Computed values

crystal  space group  functional  remark  magnetic moment [μ_B/atom]
Mn2Ni3Ga  P-3m1  r2SCAN  the magnetic order is undecided  0.7
Nb3N  C2221  r2SCAN  -  0.0
Ag2CdGeO4  P4/nbm  r2SCAN  -  0.0
Au2Ir2Te5  R3m  r²SCAN+rVV10  -  0.0
TiBN2  P21  r2SCAN  -  0.0
LuY5Cu6Ge6  P31m  r²SCAN+rVV10  -  0.0
ZnNi2ZrO5  P21/c  r²SCAN+U  the magnetic order is undecided  0.2
Al2B3O7(OH)  Fmm2  r2SCAN  -  0.0
Co2GaF7  C2221  r²SCAN+U  -  0.0
Bi2CuCoO6  C2/c  r²SCAN+U+rVV10  -  0.0
Ir2O3F  P-1  r2SCAN  the magnetic order is undecided  0.0
Fe3Ni3Sb4  P-4m2  r²SCAN+rVV10  the magnetic order is undecided  0.8
NbVO4F2  Pna21  r²SCAN+rVV10  -  0.0
Ba4PbC3  C2/m  r2SCAN  -  0.0
UReO6  P21  r²SCAN+rVV10  -  0.0
AgSbO2F2  C2/c  r²SCAN+U+rVV10  -  0.0